Computed values

Q: What does HSE06 give for ordered Hg0.5Zn0.5O (space group R-3m) (remark: or more)?
A: The smallest HSE06 direct gap between the first and second conduction bands near the band edge is 3 eV.

Task: estimate the HSE06 result for ordered Mg0.5Cd0.5O (space group R-3m) (remark: or more).
Answer: smallest HSE06 direct gap between the first and second conduction bands near the band edge 3 eV

Q: What does HSE06 give for Hg3SbBr2Cl (space group Pm) (carriers: both)?
A: The smallest HSE06 direct gap between the first and second conduction bands near the band edge is 0.79 eV, the minimum direct CB1–CB2 splitting near the CBM (HSE06, up to 5 eV) is 0.79 eV, the m_h* in the lightest direction (HSE06) is 0.09 mₑ, the largest eigenvalue of the HSE06 hole effective mass tensor is 2.44 mₑ, the valence-band DOS effective mass m_d* from HSE06 is 0.59 mₑ and the assured HSE06 hole DOS effective mass is 0.59 mₑ.